{"formula": "Co₂NbAs₃", "sg": "C2/m, monoclinic", "xc": "r2SCAN+rVV10", "remark": "the magnetic order is undecided", "largest atomic moment [μB]": 1.19}
{"formula": "CuNi₂C₂", "sg": "P-3m1, trigonal", "xc": "r2SCAN+rVV10", "remark": "the magnetic order is undecided", "largest atomic moment [μB]": 0.83, "magnetisation [T]": 0.31, "size of the spin polarisation at Fermi level [%]": 65, "lead of parallel spins over the best other order [meV per magnetic atom]": 0.0}
{"formula": "Fe8Ni12Al3B6", "sg": "Fm-3m", "xc": "r²SCAN", "largest atomic moment [μB]": 2.41, "magnetisation [T]": 0.84, "size of the spin polarisation at Fermi level [%]": 27, "lead of parallel spins over the best other order [meV per magnetic atom]": 37}
{"formula": "Mg3NiO4", "sg": "I4/mmm", "xc": "GGA-PBEsol", "largest atomic moment [μB]": 1.34, "magnetisation [T]": 0.00, "lead of parallel spins over the best other order [meV per magnetic atom]": -268}
{"formula": "RuScAg₂O₅", "sg": "C2/m, monoclinic", "xc": "r²SCAN", "largest atomic moment [μB]": 1.35, "magnetisation [T]": 0.00, "lead of parallel spins over the best other order [meV per magnetic atom]": -183}
{"formula": "ZnCoVTi₂Si", "sg": "P4/nmm, tetragonal", "xc": "r²SCAN", "remark": "the magnetic order is undecided", "largest atomic moment [μB]": 1.70, "magnetisation [T]": 0.00, "size of the spin polarisation at Fermi level [%]": 0.00, "lead of parallel spins over the best other order [meV per magnetic atom]": -3}
{"formula": "Mn₂SiTeF₆", "sg": "C2, monoclinic", "xc": "r2SCAN+U", "largest atomic moment [μB]": 4.09, "magnetisation [T]": 0.00, "lead of parallel spins over the best other order [meV per magnetic atom]": -10.4}
{"formula": "Mn8Si", "sg": "I4/mmm", "xc": "r²SCAN", "largest atomic moment [μB]": 3.46, "magnetisation [T]": 0.00, "size of the spin polarisation at Fermi level [%]": 0.00}